Computed values

Task: estimate the transition-state theory on HSE06-D3(BJ)//r²SCAN+rVV10 result for the reaction O-[C3H9Si]* + Hf(NO3)4 → O-Hf(NO3)3* + [C3H9Si]NO3 at a full inhibitor layer of (dimethylamino)trimethylsilane (bound by SiMe3(NMe2) + H* → SiC3H9* + C2H7N; 2.5 per nm²), less one molecule per cell, on amorphous HfO2 with 6.7 OH per nm² (1.19 nm² cell, gas at 10 Pa) (remark: not checked against measurements; one patch of a glass that a learned potential made; with estimated vibrations).
Answer: log10 of the forward rate constant from the adsorbed state (s⁻¹) at 250 °C -7.6